Q: What does HSE06 give for B12 Yb1 (space group No. 225) (in the PuB12 lattice)?
A: The calculated band gap is 0.00 eV.
When unstrained B12 Yb1 (Fm-3m) is measured, the optical gap is 0.04 eV (Kondo insulator gap, approximate value, optical conductivity).

Q: What does LC-ωPBE give for Hg1 Se1 Sn1 Te1 (space group No. 186)?
A: The calculated band gap is 4.00 eV.

Q: What does LDA give for Cu5 S4 Te1 (space group No. 82)?
A: The calculated band gap is 0.00 eV.

Q: What does r2SCAN give for Ag3 Bi2 Na3 (space group No. 166)?
A: The calculated band gap is 0.44 eV.

Task: estimate the HSE06 result for B4 Hf1 Zr1 (space group No. 191).
Answer: calculated band gap 0.00 eV

Task: estimate the GW (G0W0 from PBE) result for Cl1 K1.
Answer: calculated band gap 8.14 eV
Experiment gives it a band gap of 8.68 eV (from Wannier series limit, n=1 and 2 lines, optical exciton series).

Task: estimate the RS-DDH result for I1 K1 Ni1 O6 (space group No. 149) (under uniaxial strain of +2.4% in the [0001] direction, other dimensions fixed).
Answer: calculated band gap 3.60 eV

Task: estimate the HSE06 result for Cd1 Li2 Te2 (space group No. 11).
Answer: calculated band gap 1.27 eV

Q: What does HSE06 give for Al1 Au2 In1 O4 (space group No. 166) (in the Au2AlGaO4 lattice)?
A: The calculated band gap is 1.03 eV.

Task: estimate the M06 result for Pt1 S1 Se3 Zr1 (space group No. 8).
Answer: calculated band gap 2.00 eV

Task: estimate the HSE06 result for Mg4 Rb1 Sb3 (space group No. 123) (-1% strain applied along the [001] axis).
Answer: calculated band gap 1.32 eV

Task: estimate the PBEsol+D3(BJ) result for Al1 Cu2 Ga1 Se4 (space group No. 39).
Answer: calculated band gap 0.00 eV
Experiment gives CuAl0.5Ga0.5Se2 (alloy) a band gap of 2.21 eV (single crystal, 10 K, from A exciton series, wavelength-modulated reflectivity).